First-principles data

RPBE//r²SCAN+rVV10 run on Si3N4(0001) (β phase) covered by NH2 at 6.0 per nm² and NH at 6.0 per nm², etch step (*N)2(*NH)SiF + HF(g) + NH3(g) → (*N)2SiF2···*NH2 + NH3(g) (HF adding across the Si-N back bond (to *NH), with NH3 as the proton's relay), cell area 1.50 nm² (remark: not checked against measurements) finished: total adsorption energy of both molecules before reaction, negative if bound = -0.53 eV, energy of the separated products relative to the separated reactants = 0.68 eV, reaction energy from the separated reactants to the adsorbed products, before desorption = 0.56 eV, ΔE_des of the gaseous product = 0.12 eV
HSE06-D3(BJ)//r²SCAN+rVV10 run on α-cristobalite SiO2 (101) slab, NH2 coverage 4.9 nm⁻², etch step (*O)3Si(NH2) + HF(g) + H2O(g) → (*O)3SiF + H2O(g) + NH3(g) (HF replacing NH2, with H2O as the proton's relay), in-plane cell area of 1.63 nm² (remark: not checked against measurements; the surface is metastable, as it has a lower form) finished: total adsorption energy of the two co-adsorbed reactants (negative for exothermic adsorption) = -1.28 eV, E_rxn (non-interacting products minus non-interacting reactants) = -0.63 eV, reaction energy E_rxn (separated reactants to separated products, best of the sites sampled) = -0.76 eV, reaction energy from separated reactants to adsorbed products = -1.46 eV, energy cost of releasing both volatile products from the surface into the gas phase = 0.83 eV
RPBE//r²SCAN+rVV10 run on (110) surface of germanium with every outermost atom terminated by a single hydrogen atom, etch step (*Ge)(*GeH)2GeH + HF(g) + H2O(g) → (*GeH)2GeHF + *GeH + H2O(g) (HF breaking the Ge-Ge back bond, with H2O as the proton's relay), in-plane cell area of 1.36 nm² (remark: not checked against measurements) finished: total adsorption energy of the two co-adsorbed reactants (negative for exothermic adsorption) = -0.27 eV, E_rxn (non-interacting products minus non-interacting reactants) = 0.35 eV, reaction energy from separated reactants to adsorbed products = 0.75 eV, desorption energy E_des of the volatile product = -0.41 eV